First-principles data

LDA run on CsRbAu2S4 (P4/m) finished: polycrystalline shear modulus in the Voigt-Reuss-Hill approximation = 15.71 GPa, VRH Young's modulus = 40.82 GPa, highest Γ-point phonon frequency of the simulation cell = 330.2 cm⁻¹, polycrystalline Poisson's ratio ν (Hill average) = 0.299, longitudinal sound velocity vl (polycrystalline) = 3.019 km/s, shear sound speed (polycrystalline) = 1.615 km/s
rev-vdW-DF2 run on Hg2SeS (P21/m) finished: polycrystalline shear modulus in the Voigt-Reuss-Hill approximation = 9.71 GPa, VRH Young's modulus = 25.27 GPa, highest Γ-point phonon frequency of the simulation cell = 301.7 cm⁻¹, polycrystalline Poisson's ratio ν (Hill average) = 0.302
PET-OMAD-S (machine-learned potential) run on Sc6As2S (C2/m) finished: polycrystalline shear modulus in the Voigt-Reuss-Hill approximation = 46.25 GPa, VRH Young's modulus = 116.0 GPa, polycrystalline Poisson's ratio ν (Hill average) = 0.254, longitudinal sound velocity vl (polycrystalline) = 5.761 km/s, shear sound speed (polycrystalline) = 3.308 km/s, ΘD (elastic) = 404.9 K
SevenNet-l3i5 (machine-learned potential) run on Pb4SnSe2Te3 (C2/m) finished: polycrystalline shear modulus in the Voigt-Reuss-Hill approximation = 21.49 GPa, VRH Young's modulus = 54.94 GPa, elastic tensor component C11 = 68.95 GPa, elastic tensor component C12 = 23.23 GPa, elastic tensor component C13 = 32.58 GPa, elastic tensor component C33 = 57.06 GPa
PET-OMat-S (machine-learned potential) run on Mn4Al4Si3Ge (I4mm) finished: polycrystalline shear modulus in the Voigt-Reuss-Hill approximation = 66.25 GPa, VRH Young's modulus = 170.7 GPa, highest Γ-point phonon frequency of the simulation cell = 400.7 cm⁻¹, mixing energy relative to MnAlGe and MnAlSi in the P4/nmm structure = 3.875 meV/atom, polycrystalline Poisson's ratio ν (Hill average) = 0.288, longitudinal sound velocity vl (polycrystalline) = 6.853 km/s
SevenNet-0 (machine-learned potential) run on La4Y4Sn3GeO2 (Amm2) finished: polycrystalline shear modulus in the Voigt-Reuss-Hill approximation = 17.56 GPa, VRH Young's modulus = 48.27 GPa, highest Γ-point phonon frequency of the simulation cell = 254.5 cm⁻¹, mixing energy relative to La2Y2Sn2O and La2Y2Ge2O in the I4/mmm structure = -8.043 meV/atom, polycrystalline Poisson's ratio ν (Hill average) = 0.375, longitudinal sound velocity vl (polycrystalline) = 3.796 km/s
r²SCAN run on CsPS3 (Immm) finished: polycrystalline shear modulus in the Voigt-Reuss-Hill approximation = 5.07 GPa, VRH Young's modulus = 12.88 GPa, polycrystalline Poisson's ratio ν (Hill average) = 0.271, longitudinal sound velocity vl (polycrystalline) = 2.424 km/s, shear sound speed (polycrystalline) = 1.359 km/s, ΘD (elastic) = 142.6 K
rVV10 run on ZrTiI4 (Cm) finished: polycrystalline shear modulus in the Voigt-Reuss-Hill approximation = 14.69 GPa, VRH Young's modulus = 37.47 GPa, polycrystalline Poisson's ratio ν (Hill average) = 0.275
GFN1-xTB (tight binding) run on SnPbSi4Ge6 (C2) finished: polycrystalline shear modulus in the Voigt-Reuss-Hill approximation = 31.91 GPa, VRH Young's modulus = 83.19 GPa, highest Γ-point phonon frequency of the simulation cell = 340.6 cm⁻¹, polycrystalline Poisson's ratio ν (Hill average) = 0.303, longitudinal sound velocity vl (polycrystalline) = 4.838 km/s, shear sound speed (polycrystalline) = 2.570 km/s
PET-OMat-S (machine-learned potential) run on K2PdNiH6 (P-3m1) finished: polycrystalline shear modulus in the Voigt-Reuss-Hill approximation = 15.12 GPa, VRH Young's modulus = 38.57 GPa, elastic tensor component C11 = 39.55 GPa, elastic tensor component C12 = 14.27 GPa, elastic tensor component C13 = 4.53 GPa, elastic tensor component C33 = 171.6 GPa
PET-OMat-S (machine-learned potential) run on Ca6NiRhCu2 (Pm) finished: polycrystalline shear modulus in the Voigt-Reuss-Hill approximation = 15.20 GPa, VRH Young's modulus = 39.91 GPa, highest Γ-point phonon frequency of the simulation cell = 224.0 cm⁻¹, mixing energy relative to Ca3RhCu and Ca3NiCu in the P21/m structure = 1.152 meV/atom, polycrystalline Poisson's ratio ν (Hill average) = 0.313, longitudinal sound velocity vl (polycrystalline) = 4.005 km/s
PET-MAD-S 1.6 (machine-learned potential) run on FrK2F3 (P-3m1) finished: polycrystalline shear modulus in the Voigt-Reuss-Hill approximation = 13.17 GPa, VRH Young's modulus = 34.49 GPa, elastic tensor component C11 = 48.05 GPa, elastic tensor component C12 = 19.27 GPa, elastic tensor component C13 = 24.19 GPa, elastic tensor component C33 = 40.28 GPa
MACE-MPA-0 (machine-learned potential) run on BaBi2 (I41/amd) finished: polycrystalline shear modulus in the Voigt-Reuss-Hill approximation = 4.91 GPa, VRH Young's modulus = 14.05 GPa, elastic tensor component C11 = 42.67 GPa, elastic tensor component C12 = 26.74 GPa, elastic tensor component C13 = 31.83 GPa, elastic tensor component C33 = 37.04 GPa
SevenNet-0 (machine-learned potential) run on Ba4MnCuSi6 (Fmm2) (remark: not the ground state) finished: polycrystalline shear modulus in the Voigt-Reuss-Hill approximation = 20.19 GPa, VRH Young's modulus = 52.70 GPa, highest Γ-point phonon frequency of the simulation cell = 320.6 cm⁻¹, mixing energy relative to Ba2CuSi3 and Ba2MnSi3 in the Fmmm structure = 3.460 meV/atom, polycrystalline Poisson's ratio ν (Hill average) = 0.305, longitudinal sound velocity vl (polycrystalline) = 4.009 km/s
PET-OMat-S (machine-learned potential) run on Sc2CoAs (Amm2) finished: polycrystalline shear modulus in the Voigt-Reuss-Hill approximation = 48.57 GPa, VRH Young's modulus = 125.8 GPa, polycrystalline Poisson's ratio ν (Hill average) = 0.295, longitudinal sound velocity vl (polycrystalline) = 5.626 km/s, shear sound speed (polycrystalline) = 3.032 km/s, ΘD (elastic) = 387.5 K
PET-OMat-S (machine-learned potential) run on Pt8Al (I4/mmm) finished: polycrystalline shear modulus in the Voigt-Reuss-Hill approximation = 55.27 GPa, VRH Young's modulus = 153.6 GPa, elastic tensor component C11 = 318.1 GPa, elastic tensor component C12 = 163.3 GPa, elastic tensor component C13 = 211.7 GPa, elastic tensor component C33 = 269.2 GPa
HSE06 run on CsTlO2 (C2/m) finished: polycrystalline shear modulus in the Voigt-Reuss-Hill approximation = 16.26 GPa, VRH Young's modulus = 45.79 GPa, polycrystalline Poisson's ratio ν (Hill average) = 0.408, longitudinal sound velocity vl (polycrystalline) = 3.511 km/s, shear sound speed (polycrystalline) = 1.387 km/s, ΘD (elastic) = 178.1 K
MACE-MPA-0 (machine-learned potential) run on FeCoNi8 (P4/m) finished: polycrystalline shear modulus in the Voigt-Reuss-Hill approximation = 100.5 GPa, VRH Young's modulus = 259.9 GPa, highest Γ-point phonon frequency of the simulation cell = 258.5 cm⁻¹, mixing energy relative to CoNi4 and FeNi4 in the I4/m structure = 0.657 meV/atom, polycrystalline Poisson's ratio ν (Hill average) = 0.293, longitudinal sound velocity vl (polycrystalline) = 6.251 km/s
PET-OMat-S (machine-learned potential) run on TiPt2Al4 (R-3m) finished: polycrystalline shear modulus in the Voigt-Reuss-Hill approximation = 60.71 GPa, VRH Young's modulus = 159.2 GPa, elastic tensor component C11 = 235.2 GPa, elastic tensor component C12 = 113.0 GPa, elastic tensor component C13 = 87.06 GPa, elastic tensor component C33 = 221.8 GPa
r²SCAN run on In2AlGaP2As2 (P2) finished: polycrystalline shear modulus in the Voigt-Reuss-Hill approximation = 39.40 GPa, VRH Young's modulus = 99.92 GPa, mixing energy relative to InGaPAs and InAlPAs in the P2221 structure = 1.127 meV/atom, polycrystalline Poisson's ratio ν (Hill average) = 0.268, hardness (Vickers, empirical estimate) = 5.949 GPa, longitudinal sound velocity vl (polycrystalline) = 5.184 km/s
r²SCAN+D3(BJ) run on Sb2Te2Se3 (C2/m) finished: polycrystalline shear modulus in the Voigt-Reuss-Hill approximation = 9.74 GPa, VRH Young's modulus = 23.55 GPa, highest Γ-point phonon frequency of the simulation cell = 227.3 cm⁻¹, polycrystalline Poisson's ratio ν (Hill average) = 0.208
EAM (force field) run on TaW4Mo (P21/m) finished: polycrystalline shear modulus in the Voigt-Reuss-Hill approximation = 133.1 GPa, VRH Young's modulus = 344.0 GPa, polycrystalline Poisson's ratio ν (Hill average) = 0.292, longitudinal sound velocity vl (polycrystalline) = 5.112 km/s, shear sound speed (polycrystalline) = 2.770 km/s, ΘD (elastic) = 364.1 K
PET-OMAD-S (machine-learned potential) run on Sc2CuGa3 (P3m1) finished: polycrystalline shear modulus in the Voigt-Reuss-Hill approximation = 62.83 GPa, VRH Young's modulus = 152.4 GPa, elastic tensor component C11 = 180.2 GPa, elastic tensor component C12 = 67.86 GPa, elastic tensor component C13 = 41.20 GPa, elastic tensor component C33 = 144.3 GPa
r²SCAN run on Ca2PtO4 (Pbam) finished: polycrystalline shear modulus in the Voigt-Reuss-Hill approximation = 63.31 GPa, VRH Young's modulus = 163.8 GPa, polycrystalline Poisson's ratio ν (Hill average) = 0.294, longitudinal sound velocity vl (polycrystalline) = 5.836 km/s, shear sound speed (polycrystalline) = 3.155 km/s, ΘD (elastic) = 449.9 K